Computed values

compound & space group & case & theory & result \\
\hline
ruthenium palladium arsenide (Ru$_{9}$Pd$_{7}$As$_{48}$) & R$\bar{3}$ & - & r²SCAN & formation energy per atom -0.33 eV atom⁻¹ \\
Sr2RuC18H18Br6 & P-1 & - & r2SCAN+rVV10 & formation energy per atom -0.38 eV atom⁻¹ \\
lutetium tetraboride & P4/mbm & start: PBEsol & G0W0 from PBEsol & G0W0/PBEsol hot-electron lifetime at 2 eV 12.8 fs; electron λ$_{inel}$ (2 eV, G₀W₀ on PBEsol) 10.5 nm; G0W0/PBEsol hot-hole lifetime at 2 eV 18.0 fs; hole IMFP at 2 eV from PBEsol-based G0W0 5.9 nm; electron λ$_{inel}$ (5 eV, G₀W₀ on PBEsol) 1.3 nm \\
spinel magnesium thioaluminate & - & wavelength: 248, thickness: 2000, diameter: 50, bias: 3, gap: HSE06, bands: semilocal & HSE06, without spin-orbit coupling & calculated photodiode band gap 3.50 eV \\
Pa3Tc2RhSn3 & C2/m & - & r²SCAN & total magnetic moment per atom 0.00 Bohr magnetons per atom \\
Pb4Bi3 & P63/m & (14-50) surface & r2SCAN+rVV10 & surface energy σ 0.43 J m-2 \\
Co$_{5}$Be$_{3}$GeSi & R3m & - & r²SCAN & mean atomic volume 9.5 A^3/atom \\
magnesium niobium selenide (MgNb$_{4}$Se$_{8}$) & F$\bar{4}$3m & - & r²SCAN & calculated density 5.79 g/cm^3; decomposition energy ΔE$_{d}$ (compound minus competing phases) 65 meV/atom; cohesion energy 4.71 eV atom⁻¹ \\